Computed values

r2SCAN+rVV10 with HSE06 band edges predicts that trigonal La$_2$O$_3$(0001) with a Ba$_3$V$_2$O$_8$(0001) overlayer has a valence offset (film less substrate) of -0.93 eV and a conduction offset (film less substrate) of -0.86 eV.
r2SCAN+rVV10 predicts that YB$_{12}$(111)/Ir(111) has a work of separation of 5.92 J/m², a shortest distance across of 2.16 Å and a contact potential of 0.22 eV.
r2SCAN+rVV10 with HSE06 band edges predicts that P63/mmc Be(10-11) on P4mm PbTiO3(100) (remark: this method failed a lab check: a barrier's change between two metals on one substrate) has an electron barrier of 0.33 eV and a hole barrier of 2.52 eV.
r2SCAN+rVV10 gives Cs$_2$GeF$_6$(111)/Si$_2$N$_2$O(110) a work of separation of 1.03 J/m², a shortest distance across of 1.60 Å and an interface dipole of -2.56 eV.
r2SCAN+rVV10 predicts that Ag$_2$F(01-11)/MnSb(10-10) has a work of separation of 1.08 J/m², a shortest distance across of 2.06 Å and a contact potential of -0.03 eV.
r2SCAN+rVV10 gives C2/m CuAl(11-2) on I-42d AgInS2(101) a shortest distance across of 2.29 Å and an interface dipole of -0.52 eV.
r2SCAN+rVV10 with HSE06 band edges gives Zr(0001) on top of CaF$_2$(111) an electron barrier of 2.63 eV.
r2SCAN+rVV10 with HSE06 band edges predicts that I4/mmm BaO2(001) on F-43m CdSe(100) has a valence offset (film less substrate) of -0.73 eV and a conduction offset (film less substrate) of 1.74 eV.
r2SCAN with HSE06 band edges gives the PdSn$_3$/ZnSe(001) metal-semiconductor junction (remark: this method failed its lab check) an electron barrier of 1.16 eV and a hole barrier of 1.13 eV.
r2SCAN+rVV10 with HSE06 band edges predicts that the V(110)/TiO$_2$(112) [I4$_1$/amd] contact (remark: this method failed a lab check: a barrier's change between two metals on one substrate) has an electron barrier of 0.17 eV and a hole barrier of 3.42 eV.
r2SCAN+rVV10 gives F-43m CdTe(110) on I4mm BaSrTi2O6(100) [perovskite (110)] a work of separation of 0.57 J/m², a shortest distance across of 2.22 Å and an interface dipole of 0.72 eV.
a dielectric-dependent hybrid + spin-orbit coupling predicts that a LaScO$_3$/Na$_{0.5}$K$_{0.5}$SbO$_3$ heterostructure, strained to KTa$_{0.5}$Nb$_{0.5}$O$_3$ (001) (remark: this method failed a lab check: barrier for electrons) has an electron barrier from the first layer into the second of -4.735 eV.
r2SCAN+rVV10 gives Pm-3m TiRu(111) on P63/mmc LaSeF(0001) (remark: this method failed a lab check: work of separation) a work of separation of 2.03 J/m².
r²SCAN gives a-Hf$_{0.8}$Si$_{0.2}$O$_2$ on a 4H-SiC substrate (remark: a learned potential made the glass) an insulator density of 7.285 g/cm³ and an insulator's optical permittivity of 3.510.
r²SCAN predicts that CoSi$_2$(001)/Si$_{0.5}$Ge$_{0.5}$(001) interface with As substituted for Ge or Si (2D concentration of 1.62×10¹⁴ atoms per cm²) (remark: a nearly equal site gives another shift; an idealized interface; this method failed its lab check) has a shift of the electron barrier (doped less clean) of -0.22 eV.
r2SCAN with hybrid band edges gives amorphous Hf0.7Ta0.3O2.15 on GaN (remark: a learned potential made the glass) a hole barrier of 1.136 eV.
r2SCAN+rVV10 gives Ag$_2$F(10-10)/InSe(0001) [P6$_3$/mmc] a shortest distance across of 2.68 Å and an interface dipole of 0.68 eV.
HSE06 + spin-orbit coupling gives a Ga$_{0.0625}$Al$_{0.9375}$N/Ga$_{0.8125}$Al$_{0.1875}$N heterostructure, strained to GaN (0001) (remark: this method failed a lab check: barrier for holes) a hole barrier from the first layer into the second of -0.344 eV.
r2SCAN+rVV10 with HSE06 band edges predicts that the TaN(10-10) [P-6m2]/SnSe(010) [Cmcm] contact (remark: this method failed a lab check: a barrier's change between two metals on one substrate) has an electron barrier of 0.50 eV and a hole barrier of -0.01 eV.
r²SCAN predicts that a-Si$_{0.9}$Nb$_{0.1}$O$_{2.05}$ on a GaN substrate (remark: a learned potential made the glass) has an insulator density of 2.377 g/cm³ and an insulator's optical permittivity of 2.250.
r2SCAN+rVV10 predicts that TiSi(110)/Cu$_2$O(110) (remark: this method failed a lab check: work of separation) has a work of separation of 2.98 J/m².
r2SCAN+rVV10 gives cubic C(110)/Zn$_3$Mo$_2$O$_9$(001) a shortest distance across of 1.30 Å.
r2SCAN+rVV10 with HSE06 band edges predicts that RuP$_2$(101) with an AlGaAs$_2$(001) [zincblende (100)] overlayer has a valence offset (film less substrate) of -0.38 eV and a conduction offset (film less substrate) of 0.32 eV.
r2SCAN+rVV10 gives Mo(110) on top of NbC(001) a work of separation of 3.74 J/m², a work of adhesion (at most twice the metal's surface energy) of 3.74 J/m², a contact angle of 84 degrees and a spacing of 1.50 Å.